PET-MAD, harmonic, on a structure that the potential relaxed and DFT didn't gives Au2CsKS4 in P4/mnc (element: K) a root-mean-square displacement of K along one axis at 298 K by a learned potential of 0.187 Å.